Computed values

* TaV3C in C2/m, rich: C: r²SCAN γ (most stable face and termination, C-rich limit) 2.50 J m-2, electron work function for the energetically most favorable surface orientation and termination in the carbon-rich limit 4.21 eV